First-principles data

A (11-20) slab of MgFeB4 (P6/mmm) (4.5 Å film) was studied in GGA-PBE, where its net spin moment equals 0.07 μB/atom.

Within GGA-PBEsol, FePt2Ni (Pmmm) is found to have a net spin moment of 1.02 μB/atom.

Within r2SCAN+rVV10, a (10-10) film of chromium monotelluride (about 10 Å thick, with S for the outermost Te) is found to have a net spin moment of 2.00 μB/atom.

Within GGA-PBE, a (100) slab of FeAlF5 (Immm) (7.2 Å film) is found to have a net spin moment of 0.57 μB/atom.

MgZnV2F10 (C2) was studied in HSE06 hybrid DFT, where its net spin moment equals 0.29 μB/atom.

A (010) slab of beta-iron monoboride (5.9 Å film) was studied in r2SCAN meta-GGA, where its net spin moment equals 1.02 μB/atom.

Within PW91, Mn3Si (Fm-3m) (remark: doubtful) is found to have a net spin moment of 0.27 μB/atom.

Within GGA-PBE, DyLaRu6BC3 (P-6m2) is found to have a net spin moment of 0.42 μB/atom.

Within RPBE, a (0001) film of Ir2Ni (about 13 Å thick ({111} on the underlying cubic axes), with Pd for the outermost Ir) is found to have a net spin moment of 0.21 μB/atom.

Within DFT-LDA, CdFe2Sb2P6O24 (R-3) is found to have a net spin moment of 0.29 μB/atom.

Within r2SCAN meta-GGA, a (111) slab of fcc nickel (6.1 Å film) (remark: doubtful) is found to have a net spin moment of 0.86 μB/atom.

Within GGA-PBEsol, a (001) slab of manganese selenide (Fm-3m) (5.2 Å film) (remark: not the ground state) is found to have a net spin moment of 2.32 μB/atom.

CoPAs2Cl2 (C2) was studied in DFT-LDA, where its net spin moment equals 0.17 μB/atom.

Hf2ZrTiCl12 (P-31m) was studied in r2SCAN+D3(BJ) (remark: doubtful: the k-mesh, or the interpolation on it, may be too coarse), where its net spin moment equals 0.04 μB/atom.

Fe2SeTe (Pmmn) was studied in vdW-DF-cx, where its net spin moment equals 0.90 μB/atom.

A (101) slab of tetragonal diiron boride (I4/mcm) (6.4 Å film) was studied in GGA-PBE, where its net spin moment equals 1.46 μB/atom.

Within r2SCAN meta-GGA, a (100) film of Fe4Ni (about 12 Å thick ({211} on the underlying cubic axes), with Ru for the outermost Fe) is found to have a net spin moment of 2.00 μB/atom.

Within GGA-PBEsol, Mn3Co2IrGe6 (Cmmm) is found to have a net spin moment of 0.44 μB/atom.

Within r2SCAN meta-GGA, the (100) surface of MnGaGe (P4/nmm) (7.9 Å film) is found to have a net spin moment of 1.07 μB/atom.

The (110) surface of Co2FeAl (Fm-3m) (4.0 Å film) was studied in GGA-PBEsol, where its net spin moment equals 1.20 μB/atom.

A (100) slab of VRh2Sn (I4/mmm) (8.0 Å film) was studied in r2SCAN meta-GGA, where its net spin moment equals 0.42 μB/atom.

A (11-20) slab of CoPd (P-6m2) (5.3 Å film) was studied in GGA-PBEsol, where its net spin moment equals 1.13 μB/atom.

Within GGA-PBEsol, a (010) film of lanthanum nickel carbide (about 9 Å thick (on the ordered crystal's own axes), with Si for the outermost C) is found to have a net spin moment of 0.06 μB/atom.

A (100) slab of C38-type manganese aluminum germanide (3.9 Å film) was studied in vdW-DF2, where its net spin moment equals 1.11 μB/atom.

A (010) slab of Fe3Co2Ni (Cmmm) (5.8 Å film) was studied in GGA-PBE, where its net spin moment equals 2.10 μB/atom.

The (11-20) surface of Ni2Cu5 (R-3m) (3.8 Å film) was studied in GGA-PBE, where its net spin moment equals 0.15 μB/atom.

A (010) slab of Fe3Ni (Cmmm) (5.8 Å film) was studied in GGA-PBEsol, where its net spin moment equals 2.21 μB/atom.

Within HSE06 hybrid DFT, a sheet of alpha-titanium trichloride (R-3) (3 layers) is found to have a net spin moment of 0.25 μB/atom.

GdCo3Ni2 (Cmmm) was studied in GGA-PBEsol (remark: not the ground state), where its net spin moment equals 1.97 μB/atom.

Within GGA-PBE, a (001) film of RhCo (about 8 Å thick ({10-11} on the underlying hexagonal axes), with Pt for the outermost Co) is found to have a net spin moment of 0.72 μB/atom.

A (110) slab of tetrataenite (NiFe) (7.1 Å film) was studied in GGA-PBE, where its net spin moment equals 1.73 μB/atom.

The (101) surface of RbFe2As2 (I4/mmm) (7.2 Å film) was studied in GGA-PBEsol (remark: doubtful), where its net spin moment equals 0.62 μB/atom.